DFT results

| compound | space group | functional | remark | excess enthalpy over a mechanical mixture of C2/m CaMg2Cu2 and C2/m ScMg2Cu2 [meV/atom] |
|---|---|---|---|---|
| CaScMg4Cu4 | P-1, no. 2 | HSE06 | doubtful: the cell and its end members may not have kept one structure | 37.77 |